Computed values

compound  space group  system  method  remark  isotropic ¹⁷⁷Hf hyperfine coupling a [MHz]  axial ¹⁷⁷Hf hyperfine coupling b (A∥ = a + 2b) [MHz]
monoclinic hafnium dioxide  P2₁/c, No. 14  Fe_Hf, charge +2, spin 3, about C1 symmetry, nucleus: Hf with 7 O at 2.02 to 2.23 Å, 3.91 Å from the atom with the most spin  r2SCAN on HSE06 geometries  hardly checked against measurements for such a metal; a lower, rearranged state exists; the isotropic part lacks core polarization  -5.01  0.13